Calculated properties

We ran HISS on interstitial oxygen close to the interface of SiO₂ with the (112̄0) face of 4H-SiC (0.6 Å into the amorphous SiO2 from interface 1, bonded to 2 Si at charge +2, bonded to 2 Si at charge -2) (remark: one site in one model; its rebonding leaves an atom further out short of a bond; the defect moves or rebonds away from this site; its depth differs with its charge; the same calculation in HSE06 missed its lab check) and found that its effective correlation energy U (charge 0) is 1.93 eV.